{"formula": "Sr2SiGeH12", "sg": "R-3m", "case": "(0001) in-plane biaxial strain of +2.4%", "xc": "r2SCAN meta-GGA", "energy relative to the unstrained cell [meV/atom]": 2.756, "mean in-plane stress, positive in tension [GPa]": 2.004}